DFT results

## Cl-adsorbed AlN(10-10) (θ = 4.3 Cl/nm², initially adsorbate-free surface), reaction 1/2 Cl2(g) → Cl(surface), in-plane supercell area: 0.93 nm2
r2SCAN+rVV10 results
remark: not checked against measurements; a rebuilt layer, which a real surface needn't reach
mean ΔE_rxn from zero up to this coverage: -2.12 eV
coverage-averaged reaction energy, 2.2 nm⁻² → this coverage: -2.37 eV

## 5-layer MoSe2 slab with the stacking sequence AbA-BcB-CaC-AbA-BcB, stacking written from the bottom layer up, anion sites capitalized
optB86b-vdW results
remark: not checked against measurements
average electrostatic potential at the atoms of layer 2 relative to those of layer 1 (layers numbered from the bottom): -42.1 mV
average electrostatic potential at the atoms of layer 3 relative to those of layer 2 (layers numbered from the bottom): -52.4 mV
average electrostatic potential at the atoms of layer 4 relative to those of layer 3 (layers numbered from the bottom): -52.6 mV
average electrostatic potential at the atoms of layer 5 relative to those of layer 4 (layers numbered from the bottom): -60.1 mV

## a-InGaZnO (In:Ga:Zn = 4:2:3), metal with a share of the trapped electrons at an O vacancy (charge 0)
HSE06 on r2SCAN geometries results
remark: such values missed their lab check, which had only other elements; a learned potential made the glass; some sites may ionize in a larger cell; some sites include a lasting rearrangement of the glass
average absolute ¹¹⁵In quadrupole coupling constant C_Q over 21 sites occupied by In: 247 MHz
min abs(C_Q) for ¹¹⁵In over 21 sites where that atom is In: 87 MHz
maximum magnitude of the ¹¹⁵In quadrupolar coupling constant C_Q over 21 In sites: 478 MHz
¹¹⁵In NQCC (C_Q) magnitude scatter (1σ, N = 21 In sites): 98 MHz
¹¹⁵In C_Q magnitude (mean of the 3 sites with 3 O neighbors): 329 MHz
¹¹⁵In C_Q magnitude (mean of the 11 sites with 4 O neighbors): 268 MHz

## low-density amorphous structure of InGaZnO4 at 5.24 grams per cubic centimetre, Ga atom (bonded to 4 O at 1.81 to 1.88 Å), pristine, quenched model 4
r²SCAN results
remark: such values missed their lab check; a learned potential made the glass
⁷¹Ga quadrupolar coupling constant C_Q: 14.6 MHz
quadrupole asymmetry parameter η: 0.65

## aqueous [MoO3(H3SiO4)]⁻ ion, tetrahedral, singlet, ligand bound by 1 O, protonated at O ×3; ligand, in any protonation state: silicate
ωB97M-V/SMD//B3LYP-D4 with no outer waters results
intrinsic atomic orbital partial charge on molybdenum: 1.88 e
IAO charge on the H3SiO4 ligand: -0.49 e
average oxo ligand charge (IAO): -0.80 e
most positive H atomic charge (IAO): 0.425 e

## oxygen vacancy (V_O) close to the interface between amorphous HfO2 and amorphous SiO2, 2.0 Å into the amorphous HfO2 from interface 1, total charge 0, reaction: among the atoms of the O vacancy + H2, a step that breaks Hf-H, Hf-O, Hf-H, Hf-O, Hf-O and Hf-H and forms Hf-O, Hf-H, Hf-O, Hf-O, Hf-O, Hf-O, Hf-H, Hf-H and O-Si
r²SCAN results
remark: one path at one site in one model; a more direct path may be much lower; may include a change elsewhere in the stack; a doubtful saddle; no saddle lies above both ends; not checked against measurements
barrier height for the reverse reaction: 1.16 eV

## Ag [#225], (111) coherent twin boundary, in-plane biaxial strain of +2% (positive = tensile)
r²SCAN results
remark: not checked against measurements
fault energy per unit area: 12.1 mJ/m²

## hydroxyl-covered (0001) face of alpha-Al2O3 with 15.3 bridged OH groups/nm², band of the Al-O stretch of OH bonded to two Al (3 modes per cell) at the reacting site after the step O-H* + Hf(MeCp)2Me(OMe) → O-Hf(MeCp)2(OMe)* + CH4, slab model with a cell area of 1.4 nm²
r2SCAN+rVV10 results
remark: not checked against measurements; the product may have lower forms
IR intensity per cell from the dynamic dipole normal to the surface: 120 km/mol

## a-InGaZnO (In:Ga:Zn = 2:1:1), O atom (bonded to 1 In, 2 Ga and 1 Zn; 3.34 Å from the defect) at interstitial H (charge -1; as H on metal; nearest metals Ga at 1.7 Å, Ga at 1.7 Å, Ga at 2.8 Å, Ga at 3.1 Å and Zn at 3.3 Å)
r²SCAN results
remark: such values missed their lab check; a learned potential made the glass; usually not the lowest form at this charge
C_Q(¹⁷O): 2.88 MHz
quadrupole asymmetry parameter η: 0.89

## 4H-SiC:N (P63mc, 1.56% of Si sites, [N] = 7.6×10²⁰ cm⁻³), charge-neutral periodic doping, quasicubic site bonded to 4 carbon atoms, cell fixed to the undoped r2SCAN lattice, dopant site symmetry m, no spin-orbit interaction
TASK on r2SCAN geometries results
remark: not checked against measurements; another form is close in energy, and other methods may prefer it
majority-spin energy shift due to doping of the lowest-lying state of the split conduction band bottom: -0.139 eV
spectral weight of the lowest sublevel of the split conduction band edge (majority spin): 21 %
change in energy on doping of the second-lowest component of the split majority-spin conduction band edge: 0.043 eV
spectral weight of the second-lowest level into which the conduction band edge splits (majority spin): 64 %
shift on doping of the third-lowest level into which the conduction band edge splits (majority spin): 0.177 eV
spectral weight of the third-lowest level into which the conduction band edge splits (majority spin): 8 %

## SiO2(101) (α-cristobalite, 4.9 NH2/nm²), band of the Si-N stretch of NH2 bonded to Si (mixed with the motion of the slab's own bonds; one mode per cell) at the reacting site before the step N-H* + SiMe3(NMe2) → N-SiMe3* + HNMe2, slab model with a cell area of 1.6 nm²
r2SCAN+rVV10 results
remark: such values missed their lab check in r2SCAN+rVV10; one of several forms of this termination
band position (harmonic approximation): 887 1/cm
harmonic wavenumber ν̃ of the deuterated analogue (D instead of H): 840 1/cm

## isolated neutral Li–Na diatomic system, b = 0 trajectory on the lowest electronic state found, as a function of relative translational energy
scalar-relativistic LDA results
remark: not checked against measurements
r_min(E = 1 eV): 1.676 Å
r_min(E = 3 eV): 1.366 Å
r_min(E = 10 eV): 1.029 Å
r_min(E = 30 eV): 0.787 Å
r_min(E = 100 eV): 0.548 Å
r_min(E = 300 eV): 0.3309 Å